Calculated properties

At the DFT (PBEsol) level, orthorhombic Cl1 Co1 N2 Zr1 (F222, #22) ((001) in-plane biaxial strain of +1.2%) shows a net moment of 0.00 μB/atom.
At the DFT (PBE) level, In4SbAs3 (P-43m) (+3.38% shear strain between [110] and [001]) shows an energy relative to the unstrained cell of 3.104 meV/atom and a shear stress of 0.979 GPa.
According to LDA+U, CdNiCl4 (C2/m) (-1.2% uniaxial strain along [010]) has a largest spin moment on one atom of 1.676 μB.
Measurements on YPO4 (I41/amd) find a band gap of 8.1 eV. At the DFT (r2SCAN) level, xenotime YPO4 (I41/amd) shows a theoretical band gap of 6.72 eV.
According to PET-MAD-S 1.6 (machine-learned potential), hexagonal C2 Ta1 V1 (P6_3mc, #186) (remark: doubtful: the cell is unstable against strain in DFT) has an elastic constant C44 of 93.62 GPa.
According to vdW-DF-cx, ZnSnN2 (P-6m2) has a density of states within about 0.2 eV of the Fermi level of 0.263 states/eV per atom.
According to DFT (r2SCAN), cubic Ce3 Ga1 (Pm-3m, #221) has a net moment of 0.82 μB/atom.
According to PBE0, trigonal B1 In1 N1 P1 (P3m1, #156) (under 12 GPa pressure) has a theoretical smallest direct gap of 1.580 eV.